{"compound": "Li3VS3Te", "space_group": "R3m", "method": "DFT (PBEsol)", "harmonic mean of the directional hole effective masses [m₀]": 1.530, "Voigt–Reuss–Hill shear modulus [GPa]": 4.81, "Hill Young's modulus EH [GPa]": 12.65, "C11 [GPa]": 20.07, "C12 [GPa]": 7.48}
{"compound": "CuScSeTe", "space_group": "R3m", "method": "DFT (PBEsol)", "cell length a [angstrom]": 4.309, "unit-cell parameter c [angstrom]": 19.54, "crystallographic density Dx [g/cm^3]": 4.995, "⟨dNN⟩ [angstrom]": 2.539}